{"compound": "monoclinic zirconia", "space_group": "P2_1/c, monoclinic", "system": "La-Ga pair (La_Zr–Ga_Zr), charge -1, spin 1/2, about C1 symmetry, nucleus: Zr with 7 O at 2.07 to 2.22 Å, 2.18 Å from the atom with the most spin", "method": "PBEsol on HSE06 geometries", "remark": "this charge is never the stable one; the isotropic part is numerically unsure by about 3 MHz; the isotropic part lacks core polarization", "⁹¹Zr isotropic hyperfine coupling constant [MHz]": 5.31}